Relaxed structures from a DFT study of Cr on Ga's site at the Ga core of the perfect 60° dislocation in GaAs (F-43m)

They can include metastable forms and reference structures, such as a clean host or a free molecule. Learned potentials proposed many of the starting structures, and made any amorphous part.

The defect in the dipole's cell (As288CrGa287, net moment 3 μB), relaxed in r2SCAN:
576
Lattice="18.9511 -19.7375 -0.8986 22.6495 19.7375 0.508 0 0 16.0337" pbc="T T T"
As 24.96 -0.324 -0.221
Cr 27.196 0.654 -0.062
As 23.06 -3.659 0.02
Ga 18.342 -2.879 0.003
Ga 25.379 -2.8 0.034
Ga 23.204 -6.138 0.146
As 16.106 -3.755 0.088
As 20.645 -16.858 0.209
Ga 23.026 -16.025 0.207
As 23.19 -13.557 0.237
As 25.609 -10.274 0.234
Ga 20.938 -9.437 0.224
As 20.894 -6.97 0.165
As 27.963 -6.923 0.216
Ga 16.27 -6.196 0.224
As 30.342 -3.448 0.222
Ga 16.12 -16.032 0.266
As 16.277 -13.577 0.324
Ga 25.555 -12.766 0.254
Ga 18.583 -12.734 0.265
As 18.632 -10.276 0.266
Ga 27.956 -9.441 0.276
Ga 30.306 -5.999 0.285
Ga 14.065 -9.487 0.384
As 14.013 -7.063 0.389
Ga 11.649 -3.022 0.416
As 11.141 -0.647 0.384
As 11.779 -10.301 0.508
Ga 32.871 -2.746 0.504
Ga 9.477 -6.372 0.619
As 7.164 -7.053 0.723
As 9.474 -3.99 0.745
As 40.428 -0.434 0.663
As 33.495 -0.321 0.729
Ga 35.909 0.446 0.691
As 36.456 2.869 0.834
Ga 5.173 -2.857 0.876
Ga 1.199 0.443 1.047
Ga 32.093 3.938 0.985
Ga 34.43 7.029 0.955
As 5.711 -0.441 1.073
Ga 8.137 0.329 1.068
As 8.823 2.742 1.14
As 29.852 3.044 1.11
As 32.114 6.333 1.051
Ga 27.562 7.07 1.229
Ga 29.815 10.277 1.159
Ga 11.358 3.449 1.267
As 11.315 6 1.253
As 25.312 6.19 1.341
Ga 13.651 6.922 1.329
As 13.658 9.443 1.28
As 27.523 9.491 1.251
Ga 22.972 10.286 1.349
Ga 25.333 13.589 1.338
Ga 25.435 3.743 1.366
As 18.403 6.155 1.407
Ga 20.708 6.987 1.4
As 20.668 9.448 1.375
Ga 16.002 10.272 1.351
As 23.028 12.742 1.38
As 16.065 12.76 1.358
Ga 18.425 13.559 1.398
As 25.505 16.041 1.419
As 14.451 -0.545 1.548
As 16.252 2.835 1.464
As 23.2 2.869 1.498
Ga 18.553 3.689 1.49
As 18.623 16.023 1.46
Ga 20.997 16.866 1.466
As 21.389 -0.435 1.747
Ga 16.68 0.387 1.671
Ga 23.651 0.435 1.726
As 28.324 -0.511 1.855
As 19.532 -3.71 2.027
Ga 21.81 -2.875 1.99
As 26.629 -3.669 2.082
Ga 14.937 -2.93 2.074
Ga 30.259 0.846 2.09
Ga 19.535 -16.021 2.221
Ga 22.039 -12.732 2.241
As 22.094 -10.266 2.23
Ga 24.424 -9.453 2.227
As 17.428 -7.01 2.227
As 24.392 -6.977 2.166
Ga 19.707 -6.165 2.161
Ga 26.718 -6.145 2.196
Ga 29.004 -2.852 2.217
As 17.197 -16.881 2.256
As 19.709 -13.562 2.261
Ga 15.179 -12.728 2.342
As 29.119 -10.321 2.3
Ga 17.486 -9.456 2.275
As 31.479 -6.894 2.322
As 15.201 -10.294 2.373
Ga 12.873 -6.268 2.411
As 12.754 -3.855 2.399
Ga 10.638 -9.527 2.535
Ga 33.855 -6.125 2.46
As 34.019 -3.64 2.511
As 10.616 -7.128 2.596
Ga 36.453 -2.861 2.57
As 36.968 -0.43 2.684
Ga 39.351 0.424 2.675
Ga 6.076 -6.21 2.751
Ga 8.464 -3.098 2.791
Ga 32.582 0.733 2.78
As 6.161 -3.778 2.854
Ga 35.449 3.79 2.853
As 35.535 6.211 2.938
As 2.272 -0.414 3.045
As 33.151 3.09 2.965
As 9.05 -0.73 3.095
Ga 4.651 0.436 3.075
As 5.205 2.864 3.107
Ga 7.654 3.619 3.138
Ga 28.747 3.879 3.145
Ga 30.991 7.105 3.079
As 30.963 9.508 3.14
As 7.76 6.111 3.164
As 28.716 6.291 3.213
Ga 10.139 6.888 3.237
As 12.669 2.703 3.31
As 24.113 9.456 3.341
Ga 12.489 10.315 3.265
Ga 26.395 10.303 3.272
As 26.428 12.739 3.325
Ga 13.151 0.233 3.43
As 26.587 2.882 3.386
Ga 14.988 3.636 3.424
As 14.878 6.122 3.357
As 21.88 6.165 3.408
Ga 17.204 6.967 3.398
Ga 24.16 7.005 3.353
As 17.178 9.445 3.364
Ga 19.507 10.267 3.38
As 19.572 12.732 3.399
Ga 21.901 13.568 3.393
Ga 24.435 16.891 3.439
As 19.765 2.86 3.519
Ga 22.036 3.711 3.489
As 22.098 16.025 3.46
As 17.913 -0.444 3.72
Ga 20.176 0.416 3.713
Ga 27.061 0.463 3.748
As 24.829 -0.442 3.789
As 23.023 -3.71 4.027
Ga 18.345 -2.878 4.01
Ga 25.332 -2.88 4.031
As 16.108 -3.752 4.095
As 20.644 -16.858 4.217
Ga 23.025 -16.025 4.214
As 23.189 -13.558 4.245
As 25.607 -10.276 4.243
Ga 20.929 -9.452 4.232
As 20.877 -6.991 4.174
As 27.962 -6.928 4.227
Ga 16.273 -6.193 4.232
Ga 23.184 -6.173 4.155
Ga 16.116 -16.035 4.272
As 16.273 -13.581 4.332
Ga 25.553 -12.767 4.262
Ga 18.578 -12.74 4.273
As 18.624 -10.284 4.275
Ga 27.954 -9.444 4.286
Ga 30.312 -6.023 4.312
As 30.367 -3.484 4.261
Ga 14.071 -9.481 4.393
As 14.016 -7.059 4.397
Ga 11.649 -3.022 4.424
As 11.141 -0.647 4.391
As 11.786 -10.29 4.517
Ga 32.892 -2.749 4.516
Ga 9.477 -6.373 4.628
As 7.164 -7.054 4.73
As 40.426 -0.433 4.67
As 33.502 -0.321 4.745
Ga 35.913 0.445 4.702
As 9.474 -3.99 4.753
As 36.45 2.869 4.838
Ga 5.173 -2.858 4.884
Ga 32.128 3.967 5.01
Ga 34.442 7.042 4.966
As 5.71 -0.441 5.081
Ga 8.136 0.329 5.077
Ga 1.198 0.444 5.054
As 8.823 2.742 5.148
As 29.894 3.101 5.139
As 32.128 6.356 5.062
Ga 27.563 7.065 5.236
Ga 29.815 10.275 5.167
Ga 11.358 3.448 5.275
As 11.315 6 5.262
As 25.315 6.177 5.347
Ga 13.65 6.921 5.338
As 13.657 9.442 5.291
As 27.524 9.487 5.258
Ga 25.334 13.588 5.345
Ga 25.445 3.727 5.393
As 18.404 6.154 5.415
Ga 20.709 6.986 5.408
As 20.668 9.447 5.383
Ga 16.001 10.271 5.36
Ga 22.974 10.282 5.354
As 23.029 12.739 5.386
As 16.065 12.759 5.368
Ga 18.424 13.56 5.406
As 25.505 16.04 5.427
As 16.253 2.835 5.471
As 23.207 2.857 5.505
Ga 18.554 3.688 5.498
As 18.623 16.024 5.468
Ga 20.997 16.868 5.473
As 14.454 -0.544 5.554
Ga 16.684 0.387 5.677
Ga 23.626 0.419 5.748
As 21.37 -0.442 5.764
As 28.278 -0.363 5.827
As 19.525 -3.716 6.037
Ga 21.801 -2.883 6
As 26.609 -3.66 6.087
Ga 14.939 -2.93 6.082
Ga 30.271 0.906 6.09
Ga 19.534 -16.021 6.228
Ga 22.039 -12.733 6.25
As 22.094 -10.268 6.239
Ga 24.425 -9.454 6.237
As 17.424 -7.013 6.237
As 24.392 -6.978 6.176
Ga 19.702 -6.171 6.17
Ga 26.72 -6.14 6.205
Ga 28.955 -2.779 6.163
As 17.196 -16.88 6.263
As 19.709 -13.563 6.27
As 29.119 -10.322 6.31
Ga 17.485 -9.459 6.284
As 31.484 -6.902 6.342
Ga 15.181 -12.728 6.352
As 15.201 -10.294 6.382
Ga 12.874 -6.266 6.419
As 12.755 -3.853 6.407
Ga 10.641 -9.522 6.544
Ga 33.858 -6.126 6.471
As 34.023 -3.641 6.527
As 10.617 -7.124 6.605
Ga 36.457 -2.861 6.582
As 36.972 -0.43 6.694
Ga 39.353 0.423 6.684
Ga 6.077 -6.21 6.759
Ga 8.465 -3.098 6.8
Ga 32.576 0.732 6.793
As 6.162 -3.778 6.862
Ga 35.461 3.791 6.867
As 35.539 6.212 6.948
As 33.17 3.088 6.982
As 9.05 -0.729 7.104
As 2.271 -0.413 7.053
Ga 4.65 0.437 7.083
As 5.204 2.864 7.115
Ga 7.653 3.619 7.147
Ga 30.995 7.114 7.091
As 30.966 9.515 7.15
Ga 28.756 3.9 7.163
As 7.759 6.111 7.172
As 28.717 6.307 7.227
Ga 10.139 6.887 7.246
As 12.668 2.703 7.318
As 24.113 9.455 7.347
Ga 12.49 10.309 7.28
Ga 26.395 10.303 7.279
As 26.428 12.739 7.332
Ga 13.155 0.234 7.438
As 26.592 2.909 7.416
Ga 14.987 3.635 7.432
As 14.877 6.122 7.366
As 21.881 6.162 7.414
Ga 17.203 6.967 7.405
Ga 24.161 7.004 7.355
As 17.178 9.445 7.371
Ga 19.506 10.268 7.386
As 19.572 12.733 7.406
Ga 21.901 13.57 7.398
Ga 24.435 16.891 7.446
As 19.764 2.859 7.526
Ga 22.038 3.705 7.493
As 22.098 16.027 7.466
As 17.904 -0.446 7.732
Ga 20.163 0.413 7.726
As 24.824 -0.433 7.804
Ga 27.042 0.499 7.773
As 23.02 -3.708 8.037
Ga 18.341 -2.88 8.019
Ga 25.326 -2.87 8.045
As 16.105 -3.754 8.105
As 20.644 -16.858 8.225
Ga 23.025 -16.025 8.223
Ga 20.929 -9.452 8.241
As 20.877 -6.991 8.183
As 27.96 -6.92 8.235
Ga 16.271 -6.194 8.241
Ga 23.184 -6.171 8.164
As 30.339 -3.432 8.237
Ga 16.122 -16.034 8.283
As 16.275 -13.58 8.342
As 23.189 -13.557 8.254
Ga 25.554 -12.766 8.271
Ga 18.58 -12.74 8.282
As 18.625 -10.284 8.284
As 25.608 -10.274 8.252
Ga 27.955 -9.441 8.295
Ga 30.301 -5.992 8.307
Ga 14.071 -9.48 8.402
As 14.015 -7.059 8.406
Ga 11.65 -3.021 8.433
As 11.144 -0.646 8.397
As 11.786 -10.289 8.526
Ga 32.88 -2.737 8.52
Ga 9.478 -6.371 8.637
As 7.165 -7.05 8.74
As 40.428 -0.434 8.679
Ga 35.916 0.446 8.711
As 9.476 -3.989 8.761
As 33.506 -0.317 8.753
Ga 5.173 -2.857 8.892
As 36.459 2.87 8.851
Ga 32.133 3.968 9.018
Ga 34.444 7.043 8.974
As 5.71 -0.44 9.089
Ga 8.135 0.329 9.085
Ga 1.2 0.443 9.063
As 32.13 6.357 9.072
As 8.823 2.742 9.157
As 29.898 3.105 9.151
Ga 27.56 7.076 9.248
Ga 29.816 10.28 9.177
Ga 11.358 3.448 9.284
As 11.315 6 9.271
Ga 13.651 6.92 9.349
As 13.659 9.442 9.304
As 27.523 9.495 9.268
Ga 25.439 3.746 9.41
As 18.402 6.154 9.421
As 25.31 6.193 9.358
Ga 20.706 6.988 9.411
As 20.668 9.449 9.388
Ga 16.003 10.27 9.369
Ga 22.97 10.292 9.354
As 23.027 12.746 9.391
As 16.067 12.759 9.378
Ga 18.426 13.559 9.416
Ga 25.334 13.589 9.353
As 25.505 16.041 9.435
As 16.25 2.833 9.478
As 23.205 2.864 9.513
Ga 18.549 3.688 9.502
As 18.625 16.023 9.478
Ga 20.999 16.867 9.483
As 14.453 -0.544 9.566
Ga 16.683 0.386 9.69
As 21.366 -0.439 9.774
As 28.266 -0.346 9.848
Ga 23.62 0.426 9.761
As 19.525 -3.715 10.047
Ga 21.8 -2.88 10.011
As 26.608 -3.651 10.096
Ga 14.939 -2.93 10.092
Ga 30.268 0.91 10.104
Ga 19.537 -16.021 10.238
As 22.095 -10.266 10.248
Ga 24.425 -9.45 10.246
As 17.425 -7.013 10.246
As 24.392 -6.974 10.185
Ga 19.703 -6.17 10.179
Ga 26.719 -6.132 10.214
Ga 28.951 -2.76 10.17
As 17.199 -16.881 10.274
As 19.71 -13.562 10.279
Ga 22.04 -12.732 10.259
As 29.119 -10.317 10.318
Ga 17.485 -9.458 10.293
As 31.476 -6.88 10.343
Ga 15.181 -12.728 10.361
As 15.201 -10.294 10.391
Ga 12.875 -6.266 10.429
As 12.756 -3.853 10.417
Ga 33.856 -6.12 10.477
As 34.017 -3.636 10.53
Ga 10.641 -9.522 10.553
As 10.617 -7.124 10.614
Ga 36.454 -2.86 10.589
As 36.974 -0.43 10.703
Ga 39.355 0.423 10.693
Ga 6.077 -6.207 10.768
Ga 8.465 -3.097 10.808
Ga 32.575 0.731 10.8
As 6.162 -3.776 10.87
Ga 35.461 3.791 10.876
As 33.169 3.087 10.991
As 35.539 6.212 10.957
As 9.051 -0.729 11.111
As 2.272 -0.413 11.062
Ga 4.651 0.437 11.092
As 5.204 2.865 11.124
Ga 30.995 7.115 11.099
Ga 7.654 3.62 11.156
Ga 28.75 3.905 11.17
As 7.76 6.113 11.181
As 28.716 6.312 11.234
As 30.966 9.516 11.159
As 12.669 2.703 11.327
Ga 10.14 6.889 11.255
Ga 24.145 7.035 11.35
Ga 12.487 10.322 11.285
Ga 26.395 10.308 11.288
As 26.428 12.744 11.341
Ga 13.152 0.233 11.447
As 26.582 2.926 11.426
Ga 14.988 3.634 11.442
As 14.879 6.12 11.375
As 21.874 6.17 11.418
Ga 17.205 6.967 11.414
As 17.181 9.444 11.381
As 24.107 9.477 11.35
Ga 19.509 10.267 11.395
As 19.574 12.732 11.416
Ga 21.902 13.568 11.409
As 19.754 2.86 11.531
Ga 22.02 3.713 11.492
As 22.099 16.025 11.476
Ga 24.435 16.891 11.455
As 17.911 -0.444 11.745
Ga 20.172 0.417 11.741
As 24.821 -0.423 11.815
Ga 27.037 0.515 11.81
As 23.022 -3.702 12.047
Ga 18.345 -2.878 12.03
As 16.108 -3.753 12.115
Ga 25.327 -2.859 12.056
As 20.645 -16.858 12.235
Ga 23.026 -16.024 12.232
Ga 20.93 -9.449 12.25
As 20.879 -6.988 12.192
As 27.961 -6.914 12.243
Ga 23.186 -6.165 12.172
As 30.335 -3.411 12.249
Ga 16.121 -16.034 12.292
As 23.19 -13.556 12.263
Ga 25.555 -12.763 12.28
Ga 18.58 -12.738 12.291
As 18.626 -10.283 12.293
As 25.609 -10.27 12.261
Ga 27.956 -9.436 12.303
Ga 16.273 -6.194 12.25
Ga 30.299 -5.979 12.318
As 16.275 -13.58 12.351
Ga 14.07 -9.481 12.411
As 14.016 -7.059 12.415
Ga 11.649 -3.021 12.441
As 11.142 -0.646 12.409
As 11.785 -10.292 12.534
Ga 32.879 -2.736 12.527
Ga 9.478 -6.371 12.645
As 7.165 -7.049 12.748
As 40.428 -0.434 12.689
Ga 35.917 0.446 12.718
As 9.475 -3.988 12.77
As 33.51 -0.318 12.757
Ga 5.173 -2.857 12.901
As 36.458 2.869 12.86
Ga 32.125 3.963 13.025
Ga 34.441 7.04 12.983
As 5.71 -0.44 13.098
Ga 8.137 0.329 13.093
Ga 1.2 0.444 13.073
As 32.127 6.352 13.079
As 8.823 2.742 13.165
As 29.89 3.098 13.155
Ga 29.816 10.282 13.185
Ga 11.358 3.449 13.292
As 11.316 6.001 13.279
As 25.293 6.244 13.35
Ga 27.561 7.08 13.255
As 13.659 9.444 13.306
As 27.524 9.499 13.277
Ga 25.392 3.821 13.372
As 18.403 6.154 13.432
Ga 13.651 6.922 13.355
Ga 20.708 6.988 13.423
As 20.668 9.448 13.399
Ga 16.003 10.272 13.376
Ga 22.972 10.287 13.371
As 23.028 12.743 13.404
As 16.066 12.761 13.384
Ga 18.426 13.559 13.423
Ga 25.334 13.59 13.363
As 25.506 16.042 13.444
As 16.251 2.834 13.489
As 23.187 2.878 13.506
Ga 18.551 3.688 13.514
As 18.623 16.023 13.486
Ga 20.998 16.866 13.491
As 14.451 -0.545 13.574
Ga 16.68 0.386 13.698
As 21.391 -0.424 13.791
Ga 23.653 0.449 13.789
As 28.194 -0.318 13.928
Ga 21.811 -2.864 14.024
As 19.534 -3.707 14.057
As 26.615 -3.645 14.104
Ga 14.937 -2.931 14.1
Ga 30.24 0.899 14.123
Ga 19.537 -16.02 14.247
As 24.396 -6.967 14.193
Ga 19.707 -6.162 14.188
Ga 26.723 -6.128 14.224
Ga 28.946 -2.733 14.19
As 17.199 -16.88 14.283
As 19.711 -13.561 14.287
Ga 22.041 -12.73 14.268
As 22.097 -10.263 14.256
As 29.12 -10.319 14.324
Ga 17.487 -9.456 14.302
Ga 24.427 -9.446 14.256
As 17.429 -7.009 14.255
As 31.48 -6.889 14.343
Ga 15.179 -12.729 14.369
As 15.201 -10.295 14.399
Ga 12.872 -6.269 14.437
As 12.754 -3.855 14.425
Ga 33.856 -6.12 14.484
As 34.015 -3.635 14.538
Ga 10.635 -9.528 14.561
As 10.614 -7.129 14.622
Ga 36.452 -2.861 14.597
As 36.971 -0.431 14.712
Ga 39.354 0.423 14.702
Ga 6.077 -6.208 14.777
Ga 8.464 -3.097 14.817
Ga 32.562 0.719 14.795
As 6.161 -3.777 14.879
Ga 35.454 3.787 14.883
As 33.162 3.075 14.994
As 35.536 6.209 14.965
As 9.051 -0.729 15.12
As 2.272 -0.414 15.071
Ga 4.651 0.436 15.101
As 5.205 2.864 15.132
Ga 30.985 7.102 15.104
Ga 7.654 3.619 15.164
Ga 28.696 3.873 15.155
As 7.761 6.112 15.189
As 28.705 6.291 15.24
As 30.96 9.506 15.166
As 12.669 2.703 15.335
As 26.492 2.925 15.335
Ga 10.14 6.888 15.262
Ga 12.489 10.317 15.289
Ga 26.395 10.307 15.299
Ga 14.988 3.635 15.45
As 14.878 6.122 15.382
As 21.877 6.167 15.433
Ga 17.205 6.967 15.423
Ga 24.153 7.019 15.38
As 17.179 9.445 15.389
As 24.11 9.466 15.37
Ga 19.508 10.267 15.405
As 19.572 12.732 15.424
As 26.428 12.743 15.351
Ga 21.901 13.568 15.418
Ga 13.151 0.233 15.456
As 19.762 2.861 15.544
Ga 22.033 3.712 15.507
As 22.099 16.025 15.485
Ga 24.435 16.89 15.464
Ga 20.166 0.416 15.743
As 17.906 -0.445 15.75
